DFT results

At the r²SCAN+rVV10 level, InZn2SbN4 (I-4) shows a formation energy per atom of -0.07 eV per atom.
According to r2SCAN, Hg4Sc7B12 (P-6m2) has a formation energy per atom of -0.73 eV per atom.
According to r2SCAN, VZrC2 (P63/mmc) has a formation energy per atom of -0.63 eV per atom.
At the PBEsol level, Fe11YSi (Imm2) shows a formation energy per atom of -0.11 eV per atom.
According to r2SCAN, Zr7Sc2N10 (C2/m) has a formation energy per atom of -1.94 eV per atom.
At the r2SCAN level, Pb2ZrO6 (Pbcn) shows a formation energy per atom of -1.87 eV per atom.
At the HSE06 level, Ti4Sc2Ba6O17 (P63/mmc) shows a formation energy per atom of -3.29 eV per atom.
At the r²SCAN+rVV10 level, Ca4Be3SeO4F12 (P-4m2) shows a formation energy per atom of -3.41 eV per atom.
According to r²SCAN+rVV10, PtTcP8F24 (P-43m) has a formation energy per atom of -2.41 eV per atom.
According to r²SCAN+rVV10, Hf3Bi2Rb2S10 (P42/m) has a formation energy per atom of -1.28 eV per atom.
At the HSE06+D3 level, SiPSe (Pnna) shows a formation energy per atom of -0.31 eV per atom.
According to r²SCAN+rVV10, zinc blende Sn0.5Si0.5 has a formation energy per atom of 0.15 eV per atom.
At the r2SCAN level, V2Sr2AsO3 (P4/nmm) shows a formation energy per atom of -2.30 eV per atom.
At the HSE06+D3 level, SbF3 (Ama2) shows a formation energy per atom of -2.36 eV per atom. Experiment gives SbF3 (Ama2) a formation enthalpy of -915.5 kJ/mol (orthorhombic, 298 K).
At the r²SCAN+U+rVV10 level, Mo2NbNi6SbO17 (R3) shows a formation energy per atom of -1.67 eV per atom.
According to r2SCAN, SnCu2Ca (Fm-3m) has a formation energy per atom of -0.21 eV per atom.
At the r²SCAN+U level, W11VO33 (P1) shows a formation energy per atom of -2.17 eV per atom.
At the r2SCAN level, Ga2Pt3La (P6/mmm) shows a formation energy per atom of -1.01 eV per atom.
According to r2SCAN, Ta2Ti2Al3La4Ba2CsO22 (P21/c) has a formation energy per atom of -3.44 eV per atom.
According to r²SCAN+rVV10, ordered Cs0.5Rb0.5CdCl3 (Pmn21) has a formation energy per atom of -1.83 eV per atom.
At the r2SCAN level, TlTi2OTe2 (P4/mmm) shows a formation energy per atom of -1.40 eV per atom.
At the r2SCAN level, SnCa (Cmcm) shows a formation energy per atom of -0.75 eV per atom. Experimentally, SnCa (Cmcm) has a formation enthalpy of -38 kcal/mol, or -0.824 eV/atom (298 K).
At the r²SCAN+rVV10 level, TaSe2 (R-3m) shows a formation energy per atom of -0.92 eV per atom.
At the r2SCAN level, RuCa3NaO6 (R-3c) shows a formation energy per atom of -2.46 eV per atom.